DFT results

At the LAK ΔSCF on r2SCAN geometries level, an O atom (neighbours In at 2.08 Å (which has 5 O), In at 2.11 Å (5 O), In at 2.14 Å (6 O)) in InGaZnO₄ in the amorphous phase (no defects, quench #4) (remark: not checked against measurements; a learned potential made the glass) shows a ΔBE(O 1s) relative to the O mean in the defect-free film of -0.60 eV.